Computed values

4H-silicon carbide, Mo_{Si} defect, 4H polytype, charge +1, spin 1/2, on the quasi-cubic site of Si, about Cs symmetry, nucleus: C with 3 Si at 1.88 to 1.92 Å and 1 Mo at 1.97 Å, 1.97 Å from the atom with the most spin; r2SCAN on HSE06 geometries; net spin within the atom's Voronoi cell: 0.010 electrons
monoclinic HfO2 (P21/c), N on O's site next to interstitial Li, charge +1, spin 1/2, on the O site with 3 Hf at a mean 2.08 Å, about C1 symmetry, nucleus: Hf with 6 O at 2.05 to 2.24 Å and 1 N at 2.14 Å, 2.14 Å from the atom with the most spin; PBEsol on HSE06 geometries (remark: this charge is never the stable one); net spin within the atom's Voronoi cell: 0.005 electrons
diamond cubic Si (Fd-3m), Au on Si's site next to S on Si's site, charge 0, spin 1/2, about Cs symmetry, nucleus: Si with 4 Si at 2.36 to 2.37 Å, 3.8 Å from the atom with the most spin, mean of 2 alike; PBEsol on HSE06 geometries; net spin within the atom's Voronoi cell: 0.041 electrons
baddeleyite (zirconia), Ir_{Zr} defect, charge -2, spin 1/2, about C1 symmetry, nucleus: Zr with 7 O at 2.06 to 2.29 Å and 1 Ir at 2.83 Å, 2.83 Å from the atom with the most spin; DD-PBE0 on HSE06 geometries (remark: this charge is never the stable one); net spin within the atom's Voronoi cell: -0.007 electrons
bixbyite yttrium oxide, v_{Y}-N_{O}, charge -1, spin 1/2, on the Y site with 6 O at a mean 2.28 Å, about C1 symmetry, nucleus: Y with 6 O at 2.22 to 2.37 Å, 3.31 Å from the atom with the most spin; HSE (remark: this charge is never the stable one); net spin within the atom's Voronoi cell: 0.004 electrons; p-orbital spin population in the atom's PAW sphere: 0.001 electrons; d contribution to the site's PAW-sphere spin magnetisation: 0.004 electrons; f-electron spin density integrated over the atomic PAW sphere: 0.001 electrons
quartz (silica) (#154), Cu_{i}-Sn_{Si}, charge +2, spin 1/2, about C1 symmetry, nucleus: Cu with 4 O at 1.87 to 2.22 Å, part of the defect and with the most spin; r2SCAN on HSE06 geometries; net spin within the atom's Voronoi cell: 0.700 electrons
ordered Hf0.5Zr0.5O2 (#7), Y_{Hf}-W_{Hf}, polar orthorhombic phase, Hf and Zr in alternate (001) planes, charge 0, spin 1/2, about C1 symmetry, nucleus: Zr with 7 O at 2.02 to 2.27 Å, 3.41 Å from the atom with the most spin; PBEsol on HSE06 geometries; net spin within the atom's Voronoi cell: 0.014 electrons
cubic gallium arsenide, H_{i}-Si_{Ga}, charge +1, spin 1/2, about C3v symmetry, nucleus: Ga with 4 As at 2.44 to 2.46 Å, 5.88 Å from the atom with the most spin, mean of 3 alike; r2SCAN on HSE06 geometries (remark: this charge is never the stable one); net spin within the atom's Voronoi cell: 0.013 electrons